DFT results

compound, case, method, result
neutral B atom interacting with a neutral In atom in vacuum, "lowest electronic state found, positive when In carries the partial positive charge", scalar-relativistic r2SCAN, dipole moment function μ(R) at R = 0.125 Å -0.06 D; dipole moment function μ(R) at R = 0.15 Å -0.05 D; dipole moment function μ(R) at R = 0.2 Å 0.19 D; dipole moment function μ(R) at R = 0.25 Å 0.30 D; dipole moment function μ(R) at R = 0.3 Å 0.16 D; dipole moment function μ(R) at R = 0.35 Å -0.19 D
neutral B atom interacting with a neutral Ga atom in vacuum, "lowest electronic state found, positive when Ga carries the partial positive charge", scalar-relativistic r2SCAN, dipole moment function μ(R) at R = 0.35 Å -1.02 D; dipole moment function μ(R) at R = 0.4 Å -1.31 D; dipole moment function μ(R) at R = 0.45 Å -1.14 D; dipole moment function μ(R) at R = 0.5 Å -0.21 D; dipole moment function μ(R) at R = 0.6 Å 0.49 D; dipole moment function μ(R) at R = 0.7 Å 0.64 D
gaseous TaBr4, name: tantalum tetrabromide, ωB97M-V without VV10//ωB97X-D3(BJ), permanent electric dipole moment 0.00 D
gaseous GaCl2(OSiMe3), -, PBE0-D3(BJ), permanent electric dipole moment 1.76 D; HOMO level -8.32 eV; calculated H-L gap 6.70 eV; zero-point energy (ZPE) 309.8 kJ/mol; entropy at 298 K and standard pressure 484 J/(mol K); strongest IR band position (harmonic) 974 cm-1
an isolated pair of neutral Zr and La atoms, "lowest electronic state found, positive if the La end is positive", scalar-relativistic r2SCAN, dipole moment function μ(R) at R = 2.4 Å 3.36 D
gaseous SiH2(NH3), -, PBE0-D3(BJ), permanent electric dipole moment 5.34 D; HOMO level -5.29 eV; calculated H-L gap 4.21 eV; zero-point energy (ZPE) 141.7 kJ/mol; entropy at 298 K and standard pressure 267 J/(mol K); strongest IR band position (harmonic) 1997 cm-1
gaseous [GaMe2(SMe)]2, -, PBE0-D3(BJ), permanent electric dipole moment 2.61 D; HOMO level -7.02 eV; calculated H-L gap 6.48 eV; zero-point energy (ZPE) 587.2 kJ/mol; entropy at 298 K and standard pressure 603 J/(mol K); strongest IR band position (harmonic) 767 cm-1
neutral Cu atom interacting with a neutral Y atom in vacuum, "lowest electronic state found, positive when Y carries the partial positive charge", scalar-relativistic r2SCAN, dipole moment function μ(R) at R = 1.2 Å 5.20 D; dipole moment function μ(R) at R = 1.3 Å 5.00 D; dipole moment function μ(R) at R = 1.4 Å 4.92 D; dipole moment function μ(R) at R = 1.5 Å 4.98 D; dipole moment function μ(R) at R = 1.6 Å 5.10 D; dipole moment function μ(R) at R = 1.8 Å 2.60 D